Calculations on the reaction Mo((CH<sub>3</sub>)<sub>3</sub>CN)2(N(CH<sub>3</sub>)<sub>2</sub>)2* → Mo((CH<sub>3</sub>)<sub>3</sub>CN)2(CH<sub>3</sub>NCH<sub>2</sub>)(N(CH<sub>3</sub>)<sub>2</sub>)* + H* on Mo(110) precovered with 9.1 CO per nm² (1.75 nm² cell) with harmonic transition-state theory on r2SCAN+rVV10//rev-vdW-DF2 (remark: the same calculation in rev-vdW-DF2 missed its lab check on clean surfaces' barriers; any barrier to entering the layer is left out; may be too fast, as any rise to the separated fragments isn't counted) yield a log10(s<sub>r</sub>) at 300 °C, with s<sub>r</sub> the reactive sticking coefficient without blocking by the layer of -0.4. Calculations on a Ga atom (neighbours O at 1.86, 1.87 and 2.06 Å; nearest metal Ga at 3.01 Å; 1.84 Å from the defect) with the most spin in its sphere at an O vacancy holding one H (charge 0; as H on metal; the missing O was bonded to 2 Ga and 1 Zn; nearest metals Ga at 1.8 Å, Ga at 1.8 Å, Ga at 3.5 Å, Zn at 3.6 Å and Zn at 3.6 Å) in amorphous gallium-zinc oxide (1:1 Ga:Zn) with HSE06 on r2SCAN geometries (remark: not checked against measurements; a learned potential made the glass; this method's Ga and In couplings were 30 to 70% too small in two measured radicals; the isotropic part lacks core polarization; this form is never the stable one in HSE06) yield an isotropic hyperfine parameter for ⁶⁹Ga of 4383 MHz, a smallest-magnitude principal value of the ⁶⁹Ga hyperfine tensor of 4313 MHz, a principal ⁶⁹Ga hyperfine coupling constant of intermediate magnitude of 4318 MHz and a largest-magnitude principal component of the gallium-69 hyperfine interaction of 4518 MHz. Calculations on H_i close to the Si(111)–Si<sub>3</sub>N<sub>4</sub> boundary (2.4 Å into the Si from interface 1, bonded to 1 Si at charge +1, bonded to 1 Si at charge -1) with TASK (remark: one site in one model; shallow levels aren't counted) yield a charge state stable for all Fermi levels in the Si band gap of 1 e. Calculations on indium(III) antimonide [F-43m, no. 216] (in shear on (111) along [11-2], other stresses relaxed) with DFT-r2SCAN yield an interatomic distance of the most elongated In-Sb neighbor pair at 17.5% applied shear strain of 2.875 Å, an interatomic distance of the most elongated In-Sb neighbor pair at 21% applied shear strain of 2.881 Å, an interatomic distance of the most elongated In-Sb neighbor pair at 24.5% applied shear strain of 2.889 Å, an interatomic distance of the most elongated In-Sb neighbor pair at 28% applied shear strain of 2.896 Å, an interatomic distance of the most elongated In-Sb neighbor pair at 31.5% applied shear strain of 2.901 Å and an interatomic distance of the most elongated In-Sb neighbor pair at 35% applied shear strain of 2.907 Å. Calculations on a short-circuited TiN(111)/Al<sub>0.86</sub>B<sub>0.14</sub>N(0001)/TiN(111) capacitor with a wurtzite film and Ti-terminated electrodes (8 cation planes thick, ordered alloy with zigzag chains of the rarer cation, rock-salt TiN strained to fit the film, single domain, planes counted from the interface that the polarization points away from) with r2SCAN+rVV10 (remark: not checked against measurements; an interface reacted) yield a cation–anion polar displacement along the film normal in cation plane 7 of 0.56 Å and a cation–anion polar displacement along the film normal in cation plane 8 of 0.52 Å. Calculations on Pt migration by the vacancy mechanism in TaN [P-6m2] (on N's site, paired with a vacancy of N) with RPBE on r2SCAN geometries (remark: the same calculation in r2SCAN missed its lab check; an upper bound) yield a Q at fixed vacancy concentration of 2.91 eV. With DFT-r2SCAN, we obtain for polar orthorhombic (Pca21) HfO2 with La on 6.25% of the cation sites and compensating vacancies on 1.56% of the O sites ((111) film at -1% biaxial strain, one quasi-random Hf30La2O63 cell, lowest unconstrained path found for polarization reversal in 32 formula units) (remark: not checked against measurements) a switching barrier E<sub>b</sub> of 42.6 meV per formula unit. Calculations on the band of the antisymmetric Sn-O stretch of O bonded to Hf and three Sn (the lower in wavenumber of 2 such; one mode per cell) at the reacting site after the step HfCl4 → HfCl3* + Cl* on bare rutile-type SnO<sub>2</sub>(110) (1.3 nm² cell) with DFT-PBEsol (remark: the product may have lower forms) yield a mean bond length ⟨r⟩ of the stretching bonds of 2.126 Å. With DFT-r2SCAN, we obtain for diffusion of the pair of substitutional Cl and a vacancy on Si sites along the (211) twin boundary in C11b MoSi2 (remark: not checked against measurements) a migration energy along [1-20] of 2.67 eV, a migration energy along [21-5] of 2.67 eV and a lowest-direction migration energy relative to bulk of 1.15 eV. With DFT (LDA), we obtain for orthorhombic Pca2_1 HfO<sub>2</sub>:Mg (3.12% of cation sites) with compensating vacancies on 1.56% and additional uncompensated vacancies on 1.56% of the O sites (stress-free, one quasi-random Hf31MgO62 cell) (remark: not checked against measurements) a lattice parameter a of 5.169 Å, a unit-cell edge b of 4.970 Å and a unit-cell dimension along the c axis of 5.001 Å. With harmonic transition-state theory on optB88-vdW//rev-vdW-DF2, we obtain for CH<sub>2</sub>OH(ads) → CHOH(ads) + H(ads) on Al/Cu-terminated η2-CuAl(001) in the b < c < a axis setting (remark: the same calculation in rev-vdW-DF2 missed its lab check on barriers) a log10 of the rate constant of the forward reaction in s⁻¹ at 200 °C of -3.0, a log10 of the rate constant of the forward reaction in s⁻¹ at 300 °C of 0.0, a log10 of the rate constant of the forward reaction in s⁻¹ at 400 °C of 2.1 and a log10 of the site-normalized backward rate constant in s⁻¹ at unit coverages, 300 °C of 5.2. With RPBE//rev-vdW-DF2, we obtain for the splitting of adsorbed Ir(acac)(CO)<sub>2</sub> into Ir(CH<sub>3</sub>C(O)CC(CH<sub>3</sub>)O)(CO)<sub>2</sub>* and H* on Ir(211) with a preadsorbed B density of 2.2 per nm² (1.82 nm² cell, acac: acetylacetonate) a forward activation barrier from the adsorbed reactant of 1.58 eV and an apparent activation barrier, referenced to the gas-phase reactant of -0.25 eV. Calculations on substitutional Pt on the Ga site in hexagonal gallium(III) nitride (charge +2, spin 1/2, about Cs symmetry, nucleus: N with 3 Ga at 1.97 to 2.02 Å and 1 Pt at 1.98 Å, 1.98 Å from the atom with the most spin, mean of 2 alike) with DD-PBE0 on HSE06 geometries yield a ¹⁴N isotropic hyperfine coupling constant of 15.8 MHz, a ¹⁴N anisotropic hyperfine constant b (A∥ = a + 2b) of 10.4 MHz, a ¹⁴N quadrupole coupling constant e²qQ/h of 2.33 MHz and a local spin population from Voronoi analysis of 0.189 electrons. With DFT-HSE06, we obtain for C on O's site next to Zn on Al's site in α-Al2O3 [R-3c] (charge +2, spin 1/2, about C1 symmetry, nucleus: C with 2 O at 1.41 to 1.42 Å, 1 Zn at 2.11 Å and 1 Al at 2.18 Å, part of the defect and with the most spin) a carbon-13 contact hyperfine coupling of 109 MHz, a ¹³C anisotropic hyperfine parameter b (A∥ = a + 2b) of 70.8 MHz, a local spin population from Voronoi analysis of 0.602 electrons, a local s-channel spin population (PAW-sphere projection) of 0.027 electrons and a p-projected spin magnetization within the atom's PAW sphere of 0.356 electrons. With DFT-r2SCAN, we obtain for a Si DB (N_3 back-bonds) with added H, Si<sub>3</sub>N<sub>4</sub> on polar Al<sub>0.25</sub>Ga<sub>0.75</sub>N, near-interface (1.0 Å into the amorphous Si3N4 from interface 2, the N face, (000-1), of Al0.25Ga0.75N against Si3N4) (remark: one site in one model; a lower structure may be missing; not checked against measurements) a binding energy of H referenced to interstitial H (5.7 Å into the amorphous Si<sub>3</sub>N<sub>4</sub>), Fermi energy at mid-gap of Al<sub>0.25</sub>Ga<sub>0.75</sub>N, positive = bound of 0.29 eV. Calculations on Zn on Al's site near the interface of amorphous Al2O3 on amorphous InGaZnO4 (0.9 Å into the amorphous Al2O3 from interface 1, at a site bonded to 4 O) with TASK (remark: one site in one model; includes a wider rearrangement of the stack; involves a charge at which the stack's own anions bond to each other; not converged with the cell's size; the same calculation in HSE06 missed its lab check) yield an effective electron correlation energy, U_eff, of the defect in charge state 0 of 0.32 eV. With r2SCAN ΔSCF on r2SCAN+rVV10 geometries, we obtain for a surface Pd atom (bonded to 9 Pd, and to O of the adsorbate; level with the adsorbate-free surface's top heavy atom) beside intact adsorbed Mo(CO)6 on bare Pd(111) surface (coverage 0.95 per nm²) (remark: its lab check passed, but had no case like this; at best metastable, as a reacted form is lower) an E<sub>B</sub>(Pd 3d5/2) (E<sub>F</sub> = 0, calibrated to one experimental line) of 334.94 eV, a Pd 3d5/2 chemical shift referenced to the substrate's own Pd 3d5/2 line of -0.14 eV, a Pd 3d5/2 XPS shift due to initial-state effects, measured from the substrate's own peak of -0.23 eV and a Pd 3d5/2 final-state shift vs. the substrate line of 0.09 eV. Calculations on interstitial O near the interfaces of the Si(001)/SiO<sub>2</sub>/HfO<sub>2</sub> stack (0.1 Å into the amorphous SiO2 from interface 2, the first interface of SiO2 with HfO2, bonded to 1 Hf + 1 O + 1 Si at charge 0, bonded to 1 Hf + 1 Si at charge -2) with DFT-r2SCAN (remark: one site in one model; the defect moves or rebonds away from this site; its depth differs with its charge; the same calculation in HSE06 missed its lab check) yield an effective electron correlation energy, U_eff, of the defect in charge state -1 of -1.74 eV. With r2SCAN on r2SCAN+rVV10 geometries, we obtain for a surface Hf atom (bonded to 6 O, and to F of the adsorbate; 1.2 Å below the adsorbate-free surface's top heavy atom) beside intact adsorbed BF3 on monoclinic HfO<sub>2</sub>(001) hydroxylated to 7.6 bridged OH groups/nm² (coverage 0.95 per nm²) a Hf Bader charge (ground state) of 2.67 e and a q<sub>Bader</sub>(Hf) with the core hole (hole charge included) of 2.82 e. With detailed balance with unit sticking on r2SCAN+rVV10//rev-vdW-DF2, we obtain for AlCl3 adsorbed on Al/Cu-terminated θ-CuAl2(101) (remark: the same calculation in rev-vdW-DF2 missed its lab check on binding energies) a desorption rate constant at 200 °C, log10(k/s⁻¹) of -2.2, a desorption rate constant at 300 °C, log10(k/s⁻¹) of 0.9 and a desorption rate constant at 400 °C, log10(k/s⁻¹) of 3.1. With HSE06 ΔSCF on r2SCAN+rVV10 geometries, we obtain for a surface O atom (bonded to O and 3 La; 2.7 Å below the adsorbate-free surface's top heavy atom) beside reacted F2 (split into 2 × F (on La)) on hydroxylated hexagonal La<sub>2</sub>O<sub>3</sub>(0001) (10.0 OH/nm²) (coverage 0.83 per nm²) (remark: its lab check passed, but had no case like this; one of several forms of this termination; the surface is metastable, as it has a lower form; the substrate's O line converged slowly; other products may be lower; a little less sure, as it converged slowly) an O 1s chemical shift referenced to the substrate's own O 1s line of 3.05 eV. With DFT-r2SCAN, we obtain for a Ga atom (bonded to 5 O; 3.68 Å from the defect) at an O vacancy with one H 3.9 Å away (charge -1; as H on metal; the missing O was bonded to 1 Ga and 3 Zn; the metals nearest to the vacant site are Ga at 1.6 Å, Zn at 1.6 Å, Ga at 2.0 Å, Ga at 3.2 Å and Ga at 3.3 Å) in amorphous In-Ga-Zn-O (In:Ga:Zn = 1:3:2) (remark: such values missed their lab check; a learned potential made the glass; it may ionize in a larger cell; metals trap two of the electrons, and in HSE06 such forms are almost never as stable as charge +1) a ⁷¹Ga quadrupole coupling constant (C_Q) of 35.5 MHz and a quadrupolar asymmetry of 0.31. With PBEsol on HSE06 geometries, we obtain for substitutional Tc on the Ga site in indium gallium zinc oxide [P2/m, no. 10] (Ga and Zn ordered in rows, charge +1, spin 3/2, about Cs symmetry, nucleus: O with 1 Ga at 1.87 Å, 1 Tc at 1.96 Å and 1 Zn at 2.05 Å, 1.96 Å from the atom with the most spin, mean of 2 alike) a ¹⁷O A<sub>iso</sub> of -16.3 MHz, an A<sub>dip</sub>(¹⁷O) (A∥ = A<sub>iso</sub> + 2A_dip) of 3.84 MHz, a ¹⁷O NQCC of 4.78 MHz and a local spin population from Voronoi analysis of 0.146 electrons. Calculations on a surface O atom (bonded to 2 Zr, and to C of the adsorbate; level with the adsorbate-free surface's top heavy atom) beside intact adsorbed EtCOOH on clean monoclinic ZrO<sub>2</sub>(-111) surface (coverage 0.75 per nm²) with PBEsol ΔSCF on r2SCAN+rVV10 geometries (remark: its lab check passed, but had no case like this; at best metastable, as a reacted form is lower; a bond of the surface opens) yield a BE(O 1s) relative to E<sub>vac</sub> of the surface prior to adsorption (single-line experimental calibration) of 536.65 eV and an O 1s chemical shift referenced to the substrate's own O 1s line of 1.31 eV. Calculations on the gas-phase abstraction Cu(P(CH3)3)(acac) + NH2 → Cu(CH3C(O)CHC(CH2)O)(P(CH3)3) + NH3 (acac: acetylacetonate) with PBE0-D3(BJ)//ωB97X-D3(BJ) (remark: the same calculation in ωB97M-V missed its lab check on transition metals' reaction enthalpies) yield a molar reaction enthalpy Δ<sub>r</sub>H at T = 298 K of -54.9 kJ mol⁻¹. Calculations on AlH(CH<sub>3</sub>)<sub>2</sub> on Al/Sc-terminated Al<sub>3</sub>Sc(111) in the presence of preadsorbed scandium (10.3 × 10¹⁴ atoms/cm²) (1.16 nm² cell) with RPBE//rev-vdW-DF2 (remark: the same calculation in rev-vdW-DF2 missed its lab check on clean surfaces; the program warned about an electronic state; it may split as it lands) yield an adsorption energy ΔE<sub>ads</sub> (exothermic negative) of -1.97 eV. With r2SCAN+rVV10, we obtain for a 2-atom Mn nanocluster on a single-layer 1T-SnS<sub>2</sub> nanosheet (lowest form found, including any reaction with the surface) (remark: this method missed its lab check; an atom lies within the surface; it reacts with the surface, and a lower structure may well be missing) an E<sub>b</sub> = [n E<sub>adatom</sub>/slab − E<sub>cluster</sub>/slab − (n − 1) E<sub>slab</sub>]/n of 0.08 eV and an E<sub>b</sub> = (E<sub>slab</sub> + n E<sub>atom</sub> − E<sub>cluster</sub>/slab)/n of 3.37 eV. With RPBE-D3(0) on r2SCAN+rVV10 geometries, we obtain for one N atom on free-standing graphene with a divacancy rebuilt as three pentagons and three heptagons (remark: barely checked against measurements) a binding energy at the most stable site (relative to the free atom, positive if bound) of 3.43 eV, a deepest-site energy with respect to half a N<sub>2</sub> molecule of 1.60 eV and a deepest-site energy referenced to an adatom on the defect-free sheet of -2.77 eV. With ωB97X-D3(BJ), we obtain for the gas-phase abstraction TaH3Cp2 + Cl → TaH2Cp2 + HCl a R_Ta–H (reacting bond in reactant 1) of 1.77 Å, a Mayer bond order of the reacting Ta-H bond in the first reactant of 0.92 and an atomic charge of Ta in the first reactant from Hirshfeld population analysis of 0.25 e. With r2SCAN+rVV10//rev-vdW-DF2, we obtain for the reaction SiH3N(CH3)2* → SiH2N(CH3)2* + H* on Si-terminated CoSi2(111) precovered with 3.6 CO per nm² (1.12 nm² cell) (remark: the same calculation in rev-vdW-DF2 missed its lab check on clean surfaces' barriers) a forward activation barrier from the adsorbed reactant of 0.51 eV. Calculations on the step H<sub>2</sub>* + F* → HF* + H* on Al/Rh-terminated RhAl(110) at a pre-existing F coverage of 9.9 per nm² (1.01 nm² cell) with harmonic transition-state theory on RPBE//rev-vdW-DF2 (remark: the surface itself rearranges; the layer rearranges into a lower form than its reference; the layer has a lower arrangement that the search missed; the barrier may be too high, as the path starts above the reactants' lowest state; the search may have missed a lower arrangement of the layer; may include a further rebuilding of the surface; only an estimate, as no saddle converged) yield a log10 of the site-normalized backward rate constant in s⁻¹ at unit coverages, 300 °C of 5.9. Calculations on interstitial N in bixbyite In2O3 [Ia-3] (net spin 1 μB at charge +2 and 2 μB at charge +1) with DD-r2SCAN (remark: one vibration describes it poorly; from an extrapolated curve; such values missed their lab check) yield a S (q = +2, from the q = +1 geometry) of 38 and a S (q = +1, from the q = +2 geometry) of 64.